Task: estimate the r²SCAN+D3(BJ) result for HfZrS$_4$ (No. 164) (remark: doubtful).
Answer: orientationally averaged effective hole mass (harmonic average) 0.791 m₀

Q: What does r2SCAN meta-GGA give for zinc-blende BeSe (F-43m) (-3% biaxial strain in the (111) plane)?
A: The orientationally averaged effective hole mass (harmonic average) is 0.362 m₀, the strain energy is 20.40 meV/atom and the mean in-plane normal stress in the tension-positive convention is -6.582 GPa.

Task: estimate the TASK result for Rb$_3$NbSeTe$_3$ (No. 160).
Answer: orientationally averaged effective hole mass (harmonic average) 0.987 m₀

Task: estimate the r2SCAN meta-GGA result for HgCd$_4$S$_3$Se$_2$ (No. 44).
Answer: orientationally averaged effective hole mass (harmonic average) 0.255 m₀

Task: estimate the r²SCAN+D3(BJ) result for HfTeHI (R3m).
Answer: orientationally averaged effective hole mass (harmonic average) 0.604 m₀

Task: estimate the r²SCAN+rVV10 result for CaAt$_2$ (No. 164).
Answer: orientationally averaged effective hole mass (harmonic average) 0.538 m₀

Task: estimate the rVV10 result for CAtN (No. 160) (remark: doubtful).
Answer: orientationally averaged effective hole mass (harmonic average) 1.196 m₀

Task: estimate the HISS result for Li$_3$PSe$_4$ (No. 31) (under biaxial strain of -1.6% in the (010) plane) (remark: doubtful).
Answer: orientationally averaged effective hole mass (harmonic average) 1.183 m₀

Q: What does DFT-LDA give for RbPbCl$_3$ (No. 167) (at the lattice parameters of RbPbBr$_3$)?
A: The orientationally averaged effective hole mass (harmonic average) is 0.329 m₀.

Q: What does DFT-LDA give for C$_8$H$_6$IN (No. 2)?
A: The orientationally averaged effective hole mass (harmonic average) is 1.919 m₀.

Task: estimate the DFT-LDA result for C$_6$H$_8$I$_4$Hg$_2$N$_2$ (No. 2) (remark: doubtful).
Answer: orientationally averaged effective hole mass (harmonic average) 1.386 m₀

Q: What does DFT-LDA give for C6N6Se3 (P21/m)?
A: The orientationally averaged effective hole mass (harmonic average) is 0.691 m₀.

Q: What does r2SCAN meta-GGA give for CsK$_3$S$_2$ (No. 69) (remark: doubtful)?
A: The orientationally averaged effective hole mass (harmonic average) is 3.309 m₀.

Task: estimate the GLLB-SC result for HgTl$_2$PbBr$_4$ (No. 12) (under biaxial strain of -1.5% in the (100) plane, other dimensions fixed).
Answer: orientationally averaged effective hole mass (harmonic average) 0.539 m₀

Q: What does r2SCAN meta-GGA give for Ba$_2$SrLu$_4$O$_9$ (No. 155) (pressure: 20 GPa)?
A: The orientationally averaged effective hole mass (harmonic average) is 1.108 m₀.

Task: estimate the DFT (PBEsol) result for Sr$_2$Cu$_2$MgO$_2$Se$_2$ (No. 139) (pressure: 8 GPa).
Answer: orientationally averaged effective hole mass (harmonic average) 0.494 m₀